Calculated properties

B2 WMo (Pm-3m) / DFT-PBE / mean density of states in a window of roughly ±0.2 eV centred on EF: 0.522 states/eV per atom / Fermi-surface average of vF: 6.226 10⁵ m/s / Hill shear modulus: 135.7 GPa / isotropic Young's modulus in the Voigt–Reuss–Hill (VRH) scheme: 351.2 GPa / elastic constant C11: 494.9 GPa / elastic constant C12: 178.7 GPa
Hf2ZrSnO8 (Pm) / DFT-r2SCAN / average electron effective mass: 0.57 m0
hexagonal SrFBr (P6_3/mmc, hexagonal) / revPBE / calculated minimum direct energy gap: 5.040 eV
hexagonal AgK5Se3 (P-62m, hexagonal) / DFT-PBEsol / average electron effective mass: 0.26 m0
rock-salt tin telluride (Fm-3m, cubic), in the unit cell of PbTe / DFT-HSE06 / calculated E_gap: 0.33 eV [measured: unstrained SnTe (Fm-3m): band gap 0.3 eV (0 K)]
tetragonal CoPtPdMn (P4mm, tetragonal) / MACE-MPA-0 (machine-learned potential) (remark: doubtful: it relaxed to a cell whose proportions differ from the given one's by over 8%) / ΔHf: -0.07 eV per atom
α-zirconium monosilicide / DFT-PBE / mean density of states in a window of roughly ±0.2 eV centred on EF: 0.256 states/eV per atom
NbTi3O8 (C2/m), -2.4% biaxial strain in the (100) plane / DFT-PBEsol (remark: doubtful: the average over energy may be far from the value at the Fermi level itself, and can even change the other way) / mean density of states in a window of roughly ±0.4 eV centred on EF: 0.331 states/eV per atom